Computed values

Task: estimate the r²SCAN result for PtPdCo3Ni in R3m.
Answer: density of states N(E) averaged over approximately E_F ± 0.4 eV 0.932 states/eV per atom, spin polarization around the Fermi energy -71.66 %, highest zone-center phonon frequency of the computed cell 405.9 1/cm and largest on-site spin moment 2.077 Bohr magnetons

Q: What does GAM give for SnZn3 in R-3m (remark: doubtful: it relaxed to a cell whose proportions differ from the given one's by over 8%)?
A: The density of states N(E) averaged over approximately E_F ± 0.2 eV is 0.390 states/eV per atom and the mean carrier speed at the Fermi energy is 11.42 10⁵ m/s.